DFT results

formula; system; theory; remark; result
hydrogen-passivated silicon (001) 2×1 surface having SB steps without rebonded edge atoms; "reaction Si2H6(g) + H* → Si2H5* + H2(g) (exchange with a surface group; the molecule's Si atom gives one of its own H atoms to the leaving group, and takes the surface's) at a surface Si atom at a step's edge, slab model with a 4.73 nm² lateral cell"; transition-state theory on rev-vdW-DF2//r2SCAN+rVV10; not checked against measurements; "log10 of the rate of crossing the barrier in s⁻¹ (from the gas at 1 Torr, per free site, 400 °C) -8.9; log10 of the rate of crossing the barrier in s⁻¹ (from the gas at 1 Torr, per free site, 600 °C) -5.9; log10 of the rate of crossing the barrier in s⁻¹ (from the gas at 1 Torr, per free site, 800 °C) -3.9; log10 of the rate of crossing the barrier in s⁻¹ (from the gas at 1 Torr, per free site, 1000 °C) -2.6; log10 of the rate constant of crossing the barrier in s⁻¹ (from the adsorbed state, 400 °C) -0.9; log10 of the rate constant of crossing the barrier in s⁻¹ (from the adsorbed state, 600 °C) 2.5"
silanol-terminated alpha-cristobalite SiO2 (101) surface, 4.9 OH nm⁻², all single silanols; etch step (*O)3SiF + HF(g) → (*O)2SiF2 + *OH (HF breaking the Si-O back bond), periodic surface cell, 1.63 nm² in area; transition-state theory on ωB97M-V//r2SCAN+rVV10 with a CCSD(T) cluster correction; r2SCAN+rVV10 missed its lab check on barriers; "log10 of the rate of crossing the barrier in s⁻¹ (from the gas at 1 Torr, per free site, 25 °C) -15.9; log10 of the rate of crossing the barrier in s⁻¹ (from the gas at 1 Torr, per free site, 250 °C) -8.0; log10 of the rate of crossing the barrier in s⁻¹ (from the gas at 1 Torr, per free site, 600 °C) -3.8; log10 of the rate constant of crossing the barrier in s⁻¹ (from the adsorbed state, 25 °C) -15.4; log10 of the rate constant of crossing the barrier in s⁻¹ (from the adsorbed state, 250 °C) -3.5; log10 of the rate constant of crossing the barrier in s⁻¹ (from the adsorbed state, 600 °C) 2.7"